First-principles data

Calculations on an individual W adatom at the Rh(111) B-step with triangular microfacets with r2SCAN+rVV10 (remark: this method missed its lab check on barriers; the adatom is metastable, as it's lower once it enters or rearranges the surface; the slab's magnetism may be an artefact) yield a terrace hopping barrier, upper terrace of 0.454 eV, a barrier to adatom hopping along the ascending step edge, on the lower terrace side of 0.546 eV, an E_hop for descent over the step (from the upper edge) of 0.921 eV, an Ehrlich–Schwoebel barrier for hopping (step-descent saddle energy minus terrace saddle energy) of 0.938 eV, an exchange barrier for interlayer transport down the step, measured from the upper-edge site of 0.064 eV and an ES barrier for descent by exchange, E_saddle(step) − E_saddle(terrace) of 0.081 eV.
Calculations on an Cu self-adatom at a close-packed step on Cu(100) with RPBE (remark: the same calculation in r2SCAN+rVV10 missed its lab check on barriers) yield a terrace hopping barrier, upper terrace of 0.503 eV, a barrier to adatom hopping along the ascending step edge, on the lower terrace side of 0.313 eV, an E_hop for descent over the step (from the upper edge) of 0.684 eV, an Ehrlich–Schwoebel barrier for hopping (step-descent saddle energy minus terrace saddle energy) of 0.222 eV, an exchange barrier for interlayer transport down the step, measured from the upper-edge site of 0.552 eV and an ES barrier for descent by exchange, E_saddle(step) − E_saddle(terrace) of 0.090 eV.
Calculations on a single Ru adatom at an Mn-decorated B step of Ru(0001) (triangular microfacet, Mn in every third edge site) with RPBE (remark: the same calculation in r2SCAN+rVV10 missed its lab check on barriers; functionals disagree on its spin; the added element's arrangement is assumed) yield a terrace hopping barrier, upper terrace of 0.695 eV, a barrier to adatom hopping along the ascending step edge, on the lower terrace side of 0.667 eV, an exchange barrier for interlayer transport down the step, measured from the upper-edge site of 0.264 eV and an ES barrier for descent by exchange, E_saddle(step) − E_saddle(terrace) of -0.255 eV.
Calculations on a single Mo adatom at a close-packed step, with Bi in every second site of its edge, of Mo(110) with RPBE (remark: the same calculation in r2SCAN+rVV10 missed its lab check on barriers; the adatom is metastable, as it's lower once it enters or rearranges the surface; the added element's arrangement is assumed) yield a terrace hopping barrier, upper terrace of 0.525 eV, a barrier to adatom hopping along the ascending step edge, on the lower terrace side of 0.721 eV, an E_hop for descent over the step (from the upper edge) of 2.087 eV, an Ehrlich–Schwoebel barrier for hopping (step-descent saddle energy minus terrace saddle energy) of 2.476 eV, an exchange barrier for interlayer transport down the step, measured from the upper-edge site of 0.341 eV and an ES barrier for descent by exchange, E_saddle(step) − E_saddle(terrace) of 0.731 eV.